formula; space group; theory; result
AcCa3O12Ti4; Pm; r2SCAN+U; "mean Bader basin volume (Ca) 11.7 Å³; mean Bader basin volume (Ac) 19.0 Å³; mean Bader basin volume (Ti) 6.9 Å³; mean Bader basin volume (O) 12.7 Å³"
Ga16Pt7Zr6; Fm-3m; DFT (r2SCAN); "mean Bader basin volume (Zr) 15.5 Å³; mean Bader basin volume (Pt) 22.0 Å³; mean Bader basin volume (Ga) 14.6 Å³"
AlZr2; Cmcm; DFT (r2SCAN); "mean Bader basin volume (Zr) 19.4 Å³; mean Bader basin volume (Al) 23.2 Å³"
C18H14N2O2S2; P2_1/c; r2SCAN+rVV10; "mean Bader basin volume (C) 9.4 Å³; mean Bader basin volume (H) 6.1 Å³; mean Bader basin volume (O) 14.3 Å³; mean Bader basin volume (N) 15.7 Å³; mean Bader basin volume (S) 25.2 Å³"
Au2ZnSb; C2/m; DFT (r2SCAN); "mean Bader basin volume (Au) 21.9 Å³; mean Bader basin volume (Zn) 12.5 Å³; mean Bader basin volume (Sb) 22.6 Å³"
CLa3Sb; P6_3/mmc; r2SCAN+rVV10; "mean Bader basin volume (La) 24.7 Å³; mean Bader basin volume (C) 15.8 Å³; mean Bader basin volume (Sb) 45.0 Å³"
La3NbO4S3; Pna2_1; DFT (r2SCAN); "mean Bader basin volume (La) 18.9 Å³; mean Bader basin volume (Nb) 10.6 Å³; mean Bader basin volume (O) 13.4 Å³; mean Bader basin volume (S) 26.4 Å³"
C7HClKNO4; P2_1/c; r2SCAN+rVV10; "mean Bader basin volume (K) 19.8 Å³; mean Bader basin volume (C) 7.8 Å³; mean Bader basin volume (O) 17.0 Å³; mean Bader basin volume (N) 20.8 Å³; mean Bader basin volume (H) 1.5 Å³; mean Bader basin volume (Cl) 27.8 Å³"
Cs3Eu2Cl7; I4/mmm; r2SCAN+rVV10; "mean Bader basin volume (Cs) 41.2 Å³; mean Bader basin volume (Eu) 19.3 Å³; mean Bader basin volume (Cl) 36.6 Å³"
NaYS2 (sodium yttrium sulfide); R-3m; DFT (r2SCAN); "mean Bader basin volume (Na) 9.3 Å³; mean Bader basin volume (Y) 14.3 Å³; mean Bader basin volume (S) 33.5 Å³"
C28H32N6; P-1; r2SCAN+rVV10; "mean Bader basin volume (C) 9.7 Å³; mean Bader basin volume (H) 6.9 Å³; mean Bader basin volume (N) 14.8 Å³"
AgCa2Si; R3m; r2SCAN+rVV10; "mean Bader basin volume (Ca) 27.1 Å³; mean Bader basin volume (Ag) 29.8 Å³; mean Bader basin volume (Si) 34.1 Å³"